HSE06 ΔSCF on r²SCAN+rVV10 geometries predicts that a surface P atom (bonded to H and 3 In; 0.4 Å below the adsorbate-free surface's top heavy atom) beside the adsorbed product of the step H2 → H* + H* (H2 dissociates at a bond to H) on clean InP(110) surface (adsorption density 0.68 nm⁻²) (remark: its lab check passed, but had no case like this; the product may have lower forms) has a BE(P 2p3/2) relative to E<sub>vac</sub> of the surface prior to adsorption (single-line experimental calibration) of 134.10 eV and a ΔBE(P 2p3/2) vs. the substrate peak of 0.76 eV. r²SCAN ΔSCF on r²SCAN+rVV10 geometries predicts that a P atom (in Cl2P; bonded to 2 Cl, and to Ti of the surface) of reacted PCl3 (split into Cl2P (on Ti) and Cl (on Ti)) on bare TiN(100) (coverage 0.86 per nm²) (remark: its lab check passed, but had no case like this; other products may be lower) has a P 2p3/2 binding energy (referenced to the Fermi level, calibrated to one measured line) of 130.23 eV. r²SCAN ΔSCF on r²SCAN+rVV10 geometries gives a P atom (bonded to 3 O and C) of intact adsorbed BuPO3H2 on hydroxylated m-ZrO<sub>2</sub>(-111) at a bridging OH coverage of 4.5 nm⁻² (adsorption density 0.75 nm⁻²) (remark: its lab check passed, but had no case like this; at best metastable, as a reacted form is lower) a BE(P 2p3/2) relative to E<sub>vac</sub> of the surface prior to adsorption (single-line experimental calibration) of 138.22 eV.